{"formula": "CoFe2O4", "sg": "Fd-3m", "case": "+1.5% biaxial strain in the (001) plane", "xc": "rigid-ion Morse (force field)", "volume per atom [Å³ per atom]": 10.4}
{"formula": "NbMoCN", "sg": "P3m1", "case": "+0.5% uniaxial strain along [0001]", "xc": "PET-MAD-S 1.6 (machine-learned potential)", "volume per atom [Å³ per atom]": 10.5}